DFT results

* thermal ALD of TaSi2 on Si-terminated TaSi2(10-12) from TaF5, then SiH2Cl2, doses: 10 Pa for 2 s then 100 Pa for 10 s, with 5 s purges: a mean-field microkinetic model on optB88-vdW//rev-vdW-DF2 (worse than guessing on published processes) (remark: this model missed its lab check; some by-products' volatility is assumed; saturation is unsure, as dense layers rebuild the surface; no growth of TaSi2; that may be false, as this functional puts deposition too far uphill; not yet steady) net Si GPC at 100 °C 0.012 atoms/nm², net Ta GPC at 100 °C 0.0061 atoms/nm²
* WSi2 film grown by thermal ALD from sequential W(CO)6 and SiH3N(CH3)2 exposures, in that order, on Si-terminated tetragonal-phase WSi2(112), doses: 10 Pa for 2 s then 100 Pa for 10 s, with 5 s purges: a mean-field microkinetic model on r2SCAN+rVV10//rev-vdW-DF2 (worse than guessing on published processes) (remark: this model missed its lab check; growth from the precursor alone may be false; the model has no sink for the precursor's carbon, so any that stays limits growth; saturation is unsure, as dense layers rebuild the surface; no growth of WSi2, with solid C favoured; that may be false, as this functional puts deposition too far uphill) net Si GPC at 100 °C 0.00 atoms/nm², net W GPC at 100 °C 0.00 atoms/nm²
* thermal ALD of TiSi2 on Si-terminated C54-TiSi2(111) from Ti(N(CH3)2)4, then Si2Cl6, then H2, doses: 10 Pa for 2 s then 100 Pa for 10 s then 100 Pa for 10 s, with 5 s purges: a mean-field microkinetic model on optB88-vdW//rev-vdW-DF2 (worse than guessing on published processes) (remark: this model missed its lab check; growth from the precursor alone may be false; the model has no sink for the precursor's carbon, so any that stays limits growth; saturation is unsure, as dense layers rebuild the surface; no growth of TiSi2, with solid SiC favoured; that may be false, as this functional puts deposition too far uphill; the precursor alone deposits more if its residues can form a compound; not yet steady) net Si GPC at 400 °C 0.020 atoms/nm², net Ti GPC at 400 °C 0.0081 atoms/nm²
* thermal TiSi ALD cycle TiBr4/purge/SiH2Cl2/purge on Si-terminated TiSi(210) (axes b < c < a), doses: 10 Pa for 2 s then 100 Pa for 10 s, with 5 s purges: a mean-field microkinetic model on rev-vdW-DF2 (worse than guessing on published processes) (remark: this model missed its lab check; no growth of TiSi; that may be false, as this functional puts deposition too far uphill) net Si GPC at 100 °C 0.00 atoms/nm², net Ti GPC at 100 °C 0.00 atoms/nm², net Si GPC at 200 °C 0.00 atoms/nm², net Ti GPC at 200 °C 0.00 atoms/nm², net Si GPC at 300 °C 0.00 atoms/nm², net Ti GPC at 300 °C 0.00 atoms/nm²